Compound & Symmetry & System & Theory & Result & experimental value \\
\hline
ordered inverse spinel TiZn$_2$O$_4$ & - & - & r2SCAN+rVV10 & density 5.39 g/cm³; energy above competing phases 7 meV/atom; cohesive energy 5.22 eV/atom & TiZn2O4 (spinel, Fd-3m): density = 5.12 g/cm³ \\
Co$_5$Ge & Cmmm, #65 & - & r2SCAN+DMFT at 600 K with a fixed double counting & daylight transmittance of a metal's 10 nm film by DMFT 23 %; paramagnet's gap in DMFT's optics 0.0 eV; weight of the conductivity under 0.5 eV by DMFT, as a share of the bands' 98 %; absorption coefficient at 5000 nm by DMFT 34.1 per μm; reflectance at 5000 nm by DMFT 87 %; solar absorptance of a flat surface by DMFT 32.9 % & - \\
In$_4$SbSe$_3$ & I4/mmm, #139 & (112)-oriented surface & r2SCAN+rVV10 & surface energy 0.4 J/m² & - \\
Cd$_3$Hg$_2$SeS$_4$ & I$\bar{4}$m2, #119 & - & r2SCAN+rVV10 & magnetic moment 0.0 μB per atom & - \\
SnPtSr & Pnma, #62 & (101)-oriented surface & r²SCAN & surface energy 0.6 J/m² & - \\
MgCd2Te3 & Imm2 & temperature: 600, bands: hse06, carriers: electrons, doping: 19 & AMSET without the carriers' screening of phonons (r2SCAN's bands fitted to HSE06's, with spin-orbit coupling) & mobility of electrons at 600 K by AMSET 133 cm²/(V s); mobility of electrons at 600 K by AMSET along the second-best axis 130 cm²/(V s); share of polar phonons in the pure crystal's scattering of electrons at 600 K 96 %; rate at which polar phonons scatter electrons in the pure crystal at 600 K 83.4 per ps; mobility with 10¹⁹ electrons per cm³ at 600 K by AMSET 102 cm²/(V s); conductivity with 10¹⁹ electrons per cm³ at 600 K by AMSET 164 S/cm & - \\
rhombohedral Ca2AsBr & R-3m & temperature: 900, bands: hse06, carriers: holes, doping: 19 & AMSET without the carriers' screening of phonons (r2SCAN's bands fitted to HSE06's, without spin-orbit coupling) & mobility of holes at 900 K by AMSET 1 cm²/(V s); mobility of holes at 900 K by AMSET along the second-best axis 1 cm²/(V s); share of polar phonons in the pure crystal's scattering of holes at 900 K 94 %; rate at which polar phonons scatter holes in the pure crystal at 900 K 872.3 per ps; mobility with 10¹⁹ holes per cm³ at 900 K by AMSET 1 cm²/(V s); conductivity with 10¹⁹ holes per cm³ at 900 K by AMSET 1 S/cm & - \\
CuZnGa4 & P4/mmm & - & r²SCAN & formation energy 0.0 eV per atom & - \\